According to SevenNet-l3i5+D3(BJ) (machine-learned potential), Mg4Ti2SiGeO12 in R3 (remark: doubtful: the cell and its end members may not have kept one structure) has an E_mix (ref. Mg2TiGeO6 and Mg2TiSiO6, both R3) of 3.267 meV per atom.